DFT (r2SCAN) run on tetragonal YAu2Si2 (I4/mmm), using the YCu2Si2 cell parameters finished: DOS within ~0.2 eV of EF = 0.175 states/eV per atom